Calculated properties

Compound; System; Method; Remark; σ_ion (total, electron impact, 70 eV) [Å²]; σ_ion (total, electron impact, 100 eV) [Å²]; σ_ion (total, electron impact, 200 eV) [Å²]; σ_ion (total, electron impact, 500 eV) [Å²]; σ_ion (total, electron impact, 1000 eV) [Å²]
gaseous [AlI3]2; name: aluminium triiodide dimer; binary-encounter-Bethe (BEB) theory on G0W0 levels//ωB97X-D3(BJ); not checked against measurements; 37.1; 33.6; 24.0; 13.0; 7.61